First-principles data

With r2SCAN+rVV10, we obtain for Ti₃NbFe₂ (space group #123) an energy of formation of -0.13 eV per atom. Calculations on LaBiAl₂O₆ (space group #123) with SevenNet-0 (machine-learned potential) yield an energy of formation of -2.69 eV per atom. With DFT (LDA), we obtain for C₁₆H₂₀S₂ (space group #2) (remark: doubtful: it includes the strain energy of another functional's geometry) an energy of formation of -0.11 eV per atom. With SOGGA, we obtain for LaInCdTeSe₂ (space group #6) (remark: doubtful: it includes the strain energy of another functional's geometry) an energy of formation of -0.87 eV per atom.